First-principles data

* HgCd3S4 [P-43m, #215]: HSE06 high-frequency dielectric constant 5.70, refraction index 2.39, n_max − n_min 0.000, sub-gap reflectivity R 0.168, high-frequency polarizability α∞ 29.3 Å³ per formula unit
* Li2BeSiO4 [Pc]: r2SCAN vibrational free energy at 50 K 98 meV/atom, vibrational free energy at 100 K 98 meV/atom, vibrational free energy at 200 K 94 meV/atom, vibrational free energy at 298 K 86 meV/atom, vibrational free energy at 600 K 30 meV/atom, vibrational free energy at 1000 K -95 meV/atom
* TlGaTe2 (thallium gallium ditelluride) [I4/mcm, #140]: r²SCAN and r²SCAN+rVV10 high-frequency dielectric constant 11.7, ionic dielectric constant 19.8, refraction index 3.42, n_max − n_min 0.160, sub-gap reflectivity R 0.300, high-frequency polarizability α∞ 22.8 Å³ per formula unit
* Ba2MgO3 [C2/c, #15]: HSE06 high-frequency dielectric constant 3.54, refraction index 1.88, n_max − n_min 0.020, sub-gap reflectivity R 0.094, high-frequency polarizability α∞ 11.6 Å³ per formula unit
* Ga7Te10 [R32, #155]: r²SCAN+rVV10 and r²SCAN αh 1.07, binding energy of the hole polaron 22 meV, polaron-renormalized hole effective mass 2.6 m0, average energy of the polar longitudinal-optic modes 20 meV
* ordered WSe0.5S1.5 [Pm, #6], electron transport: HSE06 + SOC maximum PF/τ at room temperature with a Seebeck coefficient of at least 100 μV/K in magnitude 10 ×10¹⁰ W/(m K² s)
* BaSi4O9 [P321]: r2SCAN a-axis CTE at room temperature 5.0 ppm/K, axial thermal expansivity (1/b)(db/dT) at room temperature 5.0 ppm/K, αc(300 K) 4.1 ppm/K
* NaTlO2 [R-3m, #166]: r²SCAN + SOC (remark: The undoped crystal's own electrons and holes change the coefficient by 10 μV/K or more up to 10¹⁹ per cm³ at 900 K, and the second set's often at heavier doping and lower temperature too. Those values hang on the gap, and on giving electrons and holes the same relaxation time. r2SCAN usually makes a gap too narrow. HSE06 gives these bands a gap of 1.80 eV) 600 K conductivity-to-relaxation-time ratio (undoped) 0.00053 ×10¹⁸ per Ω m s, 900 K conductivity-to-relaxation-time ratio (undoped) 0.030 ×10¹⁸ per Ω m s
* LiUN2 [I41/amd]: r2SCAN vibrational free energy at 50 K 59 meV/atom, vibrational free energy at 100 K 57 meV/atom, vibrational free energy at 200 K 48 meV/atom, vibrational free energy at 298 K 30 meV/atom, vibrational free energy at 600 K -61 meV/atom, vibrational free energy at 1000 K -239 meV/atom
* YCuS2 [P212121]: r2SCAN average energy of the polar longitudinal-optic modes 36 meV
* Mg2HgTe3 [Cc], holes: r²SCAN + SOC maximum power factor per unit relaxation time (PF/τ) at room temperature 7.2 ×10¹⁰ W/(m K² s), maximum power factor per unit relaxation time (PF/τ) at 600 K 20 ×10¹⁰ W/(m K² s), maximum power factor per unit relaxation time (PF/τ) at 900 K 31 ×10¹⁰ W/(m K² s)
* CaWO4 (calcium wolframate) [P2/c, #13], temp. 300 K: r2SCAN median speed of heat-carrying phonons along the highest-κ direction 2.2 km s⁻¹, median relaxation time τ of the heat carriers in the direction of maximum thermal conductivity 2.9 ps